r2SCAN+rVV10 predicts that CdInSbSe (R3m) has a distance to the next valence band of 0.00 eV.

HSE06 predicts that SrCaTi2O6 (Cmcm) has a computed band gap of 3.58 eV.

r2SCAN predicts that KNaPuF6 (P-31c) has an energy above hull of 95 meV/atom, a cohesive energy of 4.65 eV/atom, a density of 4.18 g/cm³ and a formation energy with spin-orbit coupling of -3.506 eV/atom.

r2SCAN gives Ti(PO4)F (C2/c) a mean Bader charge (Ti) of 2.49 e, a mean Bader charge (P) of 3.91 e, a mean Bader charge (O) of -1.43 e and a mean Bader charge (F) of -0.70 e.